First-principles data

The (110) face of RuTaZr in I4mm (film thickness 11.3 Å) was studied in OFR2, where its work function φ equals 4.0 eV.

Within r²SCAN, LiTiPtGa in P4/nmm is found to have an a of 4.628 Å, a cell parameter along the c axis of 5.616 Å, a crystallographic density Dx of 8.823 g/cm3, a mean nearest-neighbor separation of 2.617 Å and a mean interatomic distance between gallium and its 10 nearest neighbouring atoms of 2.730 Å.

Within LDA, Zn₄HgSTe₄ in R3m (remark: doubtful: it includes the strain energy of another functional's geometry) is found to have a ΔHf of -0.2 eV atom⁻¹.

A neutral arsenic-site vacancy (V_As) in InTa₄C₂As in P6̄m2 (relative to the pure elements, supercell of 32 atoms) was studied in MACE-MPA-0 (machine-learned potential), where its ΔEf equals 1.7 eV.

InZnVF6 in P312 was studied in r²SCAN, where its V/N equals 16 Å³/atom.

A 2D sheet of SnCu₂Cl₆ in R3 (thickness 1 layer) was studied in HSE06+D3, where its mean nearest-neighbor separation equals 2.277 Å, its out-of-plane distance between the outermost atoms equals 2.912 Å and its a equals 6.421 Å.

Within GGA-PBEsol, NbMnAu2 in P4/mmm is found to have an a of 2.838 Å and a cell parameter along the c axis of 7.996 Å.

Within HSE06, a (100) film of BaZn2Sb2 (about 13 Å thick (on the ordered crystal's own axes), with Hg for the outermost Zn) is found to have a theoretical band gap Eg of 0.0 eV.

InAlAs2 in Amm2 was studied in r²SCAN, where its a equals 16.07 Å, its lattice constant b equals 5.306 Å and its cell parameter along the c axis equals 5.972 Å.

Within LDA, the (110) face of GaRh₂V in P4/mmm (film thickness 7.9 Å) (remark: doubtful: it includes the strain energy of another functional's geometry) is found to have a surface formation energy of 2.3 J/m^2.

Within r2SCAN+rVV10, InPt₄NiFe₂ in Fmmm is found to have a theoretical band gap Eg of 0.0 eV.

Within rev-vdW-DF2, a neutral platinum-on-tantalum antisite (Pt_Ta) (8-fold site) in PtTa₈ in I4/mmm (27-atom host supercell) is found to have a D(E) averaged from about 0.4 eV below to about 0.4 eV above EF of 0.850 states/eV per atom.